Simulation summary

crystal; space group; theory; bulk modulus B0 [GPa]; experimental value
DyZnSn; P6_3/mmc, no. 194; DFT (r2SCAN); 72; -
ZrCo2; Fd-3m; DFT-PBEsol; 209; bulk modulus = 153 GPa
Sc4AsS2; Cmcm, no. 63; DFT (r2SCAN); 98; -
Li2Ca; Fd-3m, no. 227; DFT (r2SCAN); 16; -
Bi12GeO20; I23, no. 197; r2SCAN+rVV10; 68; bulk modulus = 63.3 GPa
In2SnTe; R3m, no. 160; r2SCAN+rVV10; 37; -
La7Ru3; Pnma, no. 62; r2SCAN+rVV10; 42; -
Ba6Bi13Se26; Pm, no. 6; r2SCAN+rVV10; 41; -